Calculations on orthorhombic Cu2LaNiZn (Imm2) with r2SCAN yield a La 5d contribution to N(E_F) in states per eV per La atom of 0.74, a La 4f contribution to N(E_F) in states per eV per La atom of 0.087, a Ni 3d contribution to N(E_F) in states per eV per Ni atom of 0.48, a Cu 3d contribution to N(E_F) in states per eV per Cu atom of 0.10 and a Zn 3d contribution to N(E_F) in states per eV per Zn atom of 0.009.
Calculations on monoclinic NbNi4P16 (C2/c) with r2SCAN yield a Nb 4d contribution to N(E_F) in states per eV per Nb atom of 0.46, a Ni 3d contribution to N(E_F) in states per eV per Ni atom of 0.49 and a P 3p contribution to N(E_F) in states per eV per P atom of 0.19.
Calculations on Mg2Zn2Al (P4/mbm) with r2SCAN yield a Zn 3d contribution to N(E_F) in states per eV per Zn atom of 0.009 and an Al 3p contribution to N(E_F) in states per eV per Al atom of 0.57.
Calculations on monoclinic B2La5N6 (C2/m) with r2SCAN yield a La 5d contribution to N(E_F) in states per eV per La atom of 0.13, a La 4f contribution to N(E_F) in states per eV per La atom of 0.023, a B 2p contribution to N(E_F) in states per eV per B atom of 0.076 and a N 2p contribution to N(E_F) in states per eV per N atom of 0.038.